crystal, symmetry, method, remark, energy of mixing from PoAl2S4 and PoGa2S4 in the I4/m structure [meV/atom]
AlGaPoS4, I-4, HSE06, doubtful: it includes the strain energy of another functional's geometry, 1.569